Calculated properties

DFT (PBE) run on HfTiNbRuN4 in #10 finished: D(E) averaged from about 0.2 eV below to about 0.2 eV above E_F = 0.790 states/eV per atom